compound  symmetry  case  method  remark  result
β-berlinite (AlPO4)  -  valence-band holes  HSE06 + SOC  -  maximum power factor per unit relaxation time (PF/τ) at 300 K 23 ×10¹⁰ W/(m K² s); maximum power factor per unit relaxation time (PF/τ) at 600 K 29 ×10¹⁰ W/(m K² s); maximum power factor per unit relaxation time (PF/τ) at 900 K 30 ×10¹⁰ W/(m K² s)
Ga2Se2S  Cc  at 600 K  DFT-r2SCAN  -  third-order force as a percentage of the second-order force for classical thermal displacements 25; percent of heat-carrying phonon scattering due to four-phonon processes 28; percentage of lattice thermal conductivity from wave-like tunnelling 7
trigonal Te  P3_121  valence-band holes  r2SCAN + SOC  The undoped crystal's own electrons and holes change the coefficient by 10 μV/K or more up to 10¹⁸ per cm³ at 300 K, up to 10¹⁹ at 600 K and up to 10²⁰ at 900 K, and the second set's often at heavier doping and lower temperature too. Those values hang on the gap, and on giving electrons and holes the same relaxation time. r2SCAN usually makes a gap too narrow. HSE06 gives these bands a gap of 0.37 eV  S at carrier concentration 1e+18 cm⁻³ and T = 600 K 71 μV/K; S at carrier concentration 1e+19 cm⁻³ and T = 600 K 292 μV/K; S at carrier concentration 1e+20 cm⁻³ and T = 600 K 202 μV/K; S at carrier concentration 1e+21 cm⁻³ and T = 600 K 85 μV/K
SnSi2O6  C2/c  -  DFT-r2SCAN  -  mean on-site force constant Φ_ii of Sn 454 N/m; mean on-site force constant Φ_ii of Si 743 N/m; mean on-site force constant Φ_ii of O 353 N/m
HgNH2Cl  Pmma  valence-band holes  HSE06 + SOC  -  S at carrier concentration 1e+18 cm⁻³ and T = 900 K 746 μV/K; S at carrier concentration 1e+19 cm⁻³ and T = 900 K 547 μV/K; S at carrier concentration 1e+20 cm⁻³ and T = 900 K 350 μV/K; S at carrier concentration 1e+21 cm⁻³ and T = 900 K 166 μV/K
Th2B2C3  Pnnm  -  r2SCAN + SOC  The undoped crystal's own electrons and holes change the coefficient by 10 μV/K or more up to 10²¹ per cm³ at 300 K, up to 10²¹ at 600 K and up to 10²¹ at 900 K, and the second set's often at heavier doping and lower temperature too. Those values, of which some even have their sign reversed, hang on the overlap, and on giving electrons and holes the same relaxation time. r2SCAN can close a real gap. HSE06 gives these bands no gap  intrinsic Seebeck coefficient along the c axis at 300 K -20 μV/K; intrinsic Seebeck coefficient along the c axis at 600 K -31 μV/K; intrinsic Seebeck coefficient along the c axis at 900 K -38 μV/K
SnAgSeF  P4/nmm  conduction electrons  HSE06 + SOC  -  maximum power factor per unit relaxation time (PF/τ) at 300 K 35 ×10¹⁰ W/(m K² s); maximum power factor per unit relaxation time (PF/τ) at 600 K 85 ×10¹⁰ W/(m K² s); maximum power factor per unit relaxation time (PF/τ) at 900 K 120 ×10¹⁰ W/(m K² s)
bismuth gallium oxide BiGaO3  P4mm  -  DFT-r2SCAN  -  powder d_eff 6.09 pm/V; largest nonlinear optical coefficient d with fundamental and second harmonic polarised in the same direction 7.22 pm/V; Miller coefficient 0.075 pm/V